Computed values

| formula | symmetry | functional | result |
|---|---|---|---|
| scheelite-type LiLuF4 | - | r²SCAN | electric field gradient Vzz at Li 0.12 ×10²¹ V/m²; asymmetry parameter η of the Li EFG tensor 0.00; magnitude of CQ(Li) 0.116 MHz; highest zero-field quadrupole resonance frequency of the Li nuclei 0.058 MHz; electric field gradient Vzz at Lu -5.42 ×10²¹ V/m²; asymmetry parameter η of the Lu EFG tensor 0.00 |
| orthorhombic Na2CaHgSb2 | Pmc21 | r²SCAN+rVV10 | electric field gradient Vzz at Ca 0.68 ×10²¹ V/m²; asymmetry parameter η of the Ca EFG tensor 0.77; magnitude of CQ(Ca) 0.674 MHz; highest zero-field quadrupole resonance frequency of the Ca nuclei 0.135 MHz |
| monoclinic AgAlGe2O6 | C2/c | r²SCAN | electric field gradient Vzz at Ag -12.2 ×10²¹ V/m²; asymmetry parameter η of the Ag EFG tensor 1; electric field gradient Vzz at Al -1.62 ×10²¹ V/m²; asymmetry parameter η of the Al EFG tensor 0.44; magnitude of CQ(Al) 5.73 MHz; highest zero-field quadrupole resonance frequency of the Al nuclei 1.66 MHz |
| rhombohedral Li3Ag3ZnF8 | R-3m | r²SCAN | electric field gradient Vzz at Li -0.058 ×10²¹ V/m²; asymmetry parameter η of the Li EFG tensor 0.86; magnitude of CQ(Li) 0.056 MHz; highest zero-field quadrupole resonance frequency of the Li nuclei 0.031 MHz; electric field gradient Vzz at Ag -6.07 ×10²¹ V/m²; asymmetry parameter η of the Ag EFG tensor 0.65 |
| orthorhombic ZnFeF4 | Cmmm | r²SCAN+U | electric field gradient Vzz at Zn 3.87 ×10²¹ V/m²; asymmetry parameter η of the Zn EFG tensor 0.90; magnitude of CQ(Zn) 11.4 MHz; highest zero-field quadrupole resonance frequency of the Zn nuclei 3.07 MHz; electric field gradient Vzz at Fe 18.6 ×10²¹ V/m²; asymmetry parameter η of the Fe EFG tensor 0.16 |
| MgPdZn4 | F-43m | r²SCAN | electric field gradient Vzz at Mg 0.00 ×10²¹ V/m²; electric field gradient Vzz at Pd 0.00 ×10²¹ V/m²; electric field gradient Vzz at Zn -2.63 ×10²¹ V/m²; asymmetry parameter η of the Zn EFG tensor 0.00; magnitude of CQ(Zn) 7.74 MHz; highest zero-field quadrupole resonance frequency of the Zn nuclei 2.32 MHz |
| tetragonal Li2LaInO4 | I-42m | r²SCAN | electric field gradient Vzz at O 5.32 ×10²¹ V/m²; asymmetry parameter η of the O EFG tensor 0.06; magnitude of CQ(O) 3.29 MHz; highest zero-field quadrupole resonance frequency of the O nuclei 0.987 MHz |
| triclinic MgV5O10 | P1 | r²SCAN+U | electric field gradient Vzz at Mg 2.11 ×10²¹ V/m²; asymmetry parameter η of the Mg EFG tensor 0.79; magnitude of CQ(Mg) 10.2 MHz; highest zero-field quadrupole resonance frequency of the Mg nuclei 2.78 MHz |
| rhombohedral Sc4AgGaAl2 | R-3m | r²SCAN | electric field gradient Vzz at Al 0.22 ×10²¹ V/m²; asymmetry parameter η of the Al EFG tensor 0.00; magnitude of CQ(Al) 0.796 MHz; highest zero-field quadrupole resonance frequency of the Al nuclei 0.239 MHz |
| monoclinic NbNi2TeSe2 | P21/m | r²SCAN+rVV10 | electric field gradient Vzz at Nb -4.19 ×10²¹ V/m²; asymmetry parameter η of the Nb EFG tensor 0.10; magnitude of CQ(Nb) 32.4 MHz; highest zero-field quadrupole resonance frequency of the Nb nuclei 5.40 MHz; electric field gradient Vzz at Te 27.7 ×10²¹ V/m²; asymmetry parameter η of the Te EFG tensor 0.98 |
| orthorhombic CuHgSI | Pna21 | r²SCAN+rVV10 | electric field gradient Vzz at Cu -2.93 ×10²¹ V/m²; asymmetry parameter η of the Cu EFG tensor 0.98; magnitude of CQ(Cu) 15.6 MHz; highest zero-field quadrupole resonance frequency of the Cu nuclei 8.94 MHz; electric field gradient Vzz at S -9.98 ×10²¹ V/m²; asymmetry parameter η of the S EFG tensor 0.32 |
| orthorhombic Ba8RhAu3 | C222 | r²SCAN | electric field gradient Vzz at Rh -0.91 ×10²¹ V/m²; asymmetry parameter η of the Rh EFG tensor 0.45 |
| hexagonal TiTaGeC | P63mc | r²SCAN | electric field gradient Vzz at Ti 1.24 ×10²¹ V/m²; asymmetry parameter η of the Ti EFG tensor 0.00; magnitude of CQ(Ti) 7.42 MHz; highest zero-field quadrupole resonance frequency of the Ti nuclei 1.59 MHz; electric field gradient Vzz at Ta 2.82 ×10²¹ V/m²; asymmetry parameter η of the Ta EFG tensor 0.00 |
| C14H18BrNO4S | P21 | r²SCAN+rVV10 | electric field gradient Vzz at N -10.8 ×10²¹ V/m²; asymmetry parameter η of the N EFG tensor 0.15; magnitude of CQ(N) 5.33 MHz; highest zero-field quadrupole resonance frequency of the N nuclei 4.20 MHz; electric field gradient Vzz at S 6.29 ×10²¹ V/m²; asymmetry parameter η of the S EFG tensor 0.28 |
| Ca3CuGa3Si2 | P-62m | r²SCAN | electric field gradient Vzz at Ca -1.11 ×10²¹ V/m²; asymmetry parameter η of the Ca EFG tensor 0.82; magnitude of CQ(Ca) 1.10 MHz; highest zero-field quadrupole resonance frequency of the Ca nuclei 0.218 MHz; electric field gradient Vzz at Cu 0.85 ×10²¹ V/m²; asymmetry parameter η of the Cu EFG tensor 0.00 |
| orthorhombic CoSn2O5 | Cmcm | r²SCAN+U | electric field gradient Vzz at Co 7.15 ×10²¹ V/m²; asymmetry parameter η of the Co EFG tensor 0.44; magnitude of CQ(Co) 72.6 MHz; highest zero-field quadrupole resonance frequency of the Co nuclei 15.3 MHz; electric field gradient Vzz at Sn -4.94 ×10²¹ V/m²; asymmetry parameter η of the Sn EFG tensor 0.30 |